When Li3Mn3S8V [R-3m] is calculated with r²SCAN, the avg. Bader vol. (Li) is 3.6 Å^3, the avg. Bader vol. (Mn) is 9.7 Å^3, the avg. Bader vol. (V) is 9.2 Å^3 and the avg. Bader vol. (S) is 25.8 Å^3.